orthorhombic Ti₄SiB₇ (Cmcm, orthorhombic); PBEsol; E_f -1.03 eV atom⁻¹
cubic V₃(PO₄)₂ (P4₃32, cubic); r²SCAN; E_f -2.41 eV atom⁻¹
hexagonal W₄AlC₃ (P6₃/mmc, hexagonal); r²SCAN; E_f -0.04 eV atom⁻¹
tetragonal TbCrSi (P4/nmm, tetragonal); PBEsol; E_f -0.45 eV atom⁻¹
Sc2CoGe6 (C2/m); r²SCAN; E_f -0.43 eV atom⁻¹
tetragonal Pt₁₁Ge₆ (P-4m2, tetragonal); PBEsol; E_f -0.37 eV atom⁻¹
chalcopyrite MgSiP₂; HSEsol; E_f -0.49 eV atom⁻¹
AgAlBr4 (I-4); r2SCAN+rVV10; E_f -0.99 eV atom⁻¹
monoclinic Cs₂Na₂SnSi₁₁As₁₀P₂ (Pm, monoclinic); r2SCANh; E_f -0.30 eV atom⁻¹
KLaPd2 (Pmmn); r²SCAN; E_f -0.47 eV atom⁻¹
monoclinic Nb₂Mo₃Te₁₀ (C2/m, monoclinic); r2SCAN+D4; E_f -0.38 eV atom⁻¹
monoclinic Y₂NiCu₃ (P2₁/m, monoclinic); PBEsol; E_f -0.29 eV atom⁻¹
Sc2PN (P63/mmc); r²SCAN; E_f -1.71 eV atom⁻¹
monoclinic LiBa₂₄Sb₆I₂₉ (Cm, monoclinic); HSEsol; E_f -1.78 eV atom⁻¹
triclinic Sr₅EuYAl(BO₃)₆ (P1, triclinic); r²SCAN; E_f -3.14 eV atom⁻¹
Rb17CuC18O18N18 (C2); r²SCAN; E_f -1.06 eV atom⁻¹
tetragonal Au₂MoO₄ (I4₁/amd, tetragonal); HSE06; E_f -0.99 eV atom⁻¹
Ti3Al25 (R-3m); r²SCAN; E_f -0.16 eV atom⁻¹
Na14Cd3Sb4O20 (P1); r²SCAN; E_f -1.71 eV atom⁻¹
trigonal Cr₂B₉P₁₃ (P3m1, trigonal); r²SCAN; E_f -0.43 eV atom⁻¹
orthorhombic ZnSbO₃F (Pca2₁, orthorhombic); r2SCAN+rVV10; E_f -1.84 eV atom⁻¹
Ni13Ir8B8 (Fm-3m); r²SCAN; E_f -0.18 eV atom⁻¹
orthorhombic Ba₃PtO₄ (Pmm2, orthorhombic); HSEsol; E_f -2.26 eV atom⁻¹
tetragonal Mg₂CoIr₅B₂ (P4/mbm, tetragonal); r²SCAN; E_f -0.43 eV atom⁻¹
cubic Ca₄Al₆O₁₂S (I-43m, cubic); r²SCAN; E_f -3.24 eV atom⁻¹
monoclinic Pt₂Sc₂O₇ (C2/c, monoclinic); r²SCAN; E_f -2.06 eV atom⁻¹
orthorhombic ThNiCu (Pnma, orthorhombic); PBEsol; E_f -0.32 eV atom⁻¹
monoclinic BaAg₂SiSeS₃ (Cm, monoclinic); r2SCAN+rVV10; E_f -1.03 eV atom⁻¹
Y2MnIrO6 (P21/c); HSE06; E_f -2.50 eV atom⁻¹
tetragonal Co₄NbNTe₄ (I4/m, tetragonal); r²SCAN; E_f -0.13 eV atom⁻¹
orthorhombic LiMg₄CrF₁₂ (P2₁2₁2, orthorhombic); r²SCAN; E_f -3.60 eV atom⁻¹
orthorhombic BeSnN₂ (Pna2₁, orthorhombic); r²SCAN; E_f -0.46 eV atom⁻¹